Calculations on Al2CuAsSe2 (F222) with GGA-PBEsol (remark: doubtful: it relaxed to a cell whose proportions differ from the given one's by over 8%) yield a second-order elastic constant C33 of 98.96 GPa, a second-order elastic constant C44 of 40.42 GPa, a VRH Poisson's ratio of 0.312, a polycrystalline longitudinal elastic wave velocity vl of 5.086 km s⁻¹, an aggregate shear-wave velocity VS of 2.659 km s⁻¹ and a Debye temperature from elastic constants of 316.3 K. Calculations on the (100) surface of HfNiSi3 (Cmmm) (7.7 Å film) with r²SCAN yield a density of states within about 0.2 eV of the Fermi energy of 0.350 states/eV per atom. Calculations on the Ba2Se3 (010) surface (Cmc21) (13.2 Å thin film) with r²SCAN (remark: doubtful: it includes the strain energy of another functional's geometry) yield a γ_surf of 0.38 J/m². Calculations on a Fe substitutional on Mn in MnSc2S4 (C2/m) (site fraction 1/4) with r²SCAN yield a net spin magnetization integrated over the cell of 1 Bohr magnetons and a highest spin magnetic moment among all atomic sites of 4.415 Bohr magnetons.